DFT results

1. hydroxylated m-ZrO2(-111), bridging OH coverage 4.5 nm⁻², reaction O-H* + HfCpCl3 → O-Hf(C5H5)Cl2* + HCl (HfCpCl3 = trichloro(cyclopentadienyl)hafnium), slab cell with a surface area of 1.33 nm²: ωB97M-V//r²SCAN+rVV10 (remark: not checked against measurements) overall reaction energy, separated reactants to separated products -1.85 eV
2. clean Ru(0001), Mo atom (bonded to 5 Cl, and to 3 Ru of the surface) of intact adsorbed MoCl5, coverage 0.99 × 10¹⁴ cm⁻²: RPBE ΔSCF on r²SCAN+rVV10 geometries (remark: its lab check passed, but had no case like this; its calibration, in a metal, may not carry over; about the mean of a spin-split line; less sure for a transition metal in a compound) Mo 3d5/2 XPS peak position on a Fermi-referenced binding-energy scale calibrated with one measured line 228.34 eV
3. body-centered cubic vanadium metal: LAK (remark: not checked against measurements) spin-summed Fermi surface area 83.7 Å⁻², mean Fermi velocity v_F 4.79 ×10⁵ m/s, Fermi-level DOS per atom 1.59 states/(eV atom)
4. alpha-quartz silicon(IV) oxide (#154), B–Ge complex (B_Si–Ge_Si), charge 0, spin 1/2, about C1 symmetry, nucleus: Si with 4 O at 1.61 to 1.62 Å, 3.65 Å from the atom with the most spin: PBEsol on HSE06 geometries Voronoi atomic spin population ρ 0.000 electrons